{"compound": "In5Sc4Zr", "space_group": "P4/mmm", "method": "r2SCAN", "computed energy band gap [eV]": 0.0}
{"compound": "C16H30N2O4", "space_group": "C2", "method": "r2SCAN+rVV10", "computed energy band gap [eV]": 5.6}
{"compound": "RbAmCl6", "space_group": "C2/m", "method": "HSE06", "computed energy band gap [eV]": 1.3}
{"compound": "As3Cs2", "space_group": "Fmmm", "method": "r2SCAN+rVV10", "computed energy band gap [eV]": 0.7}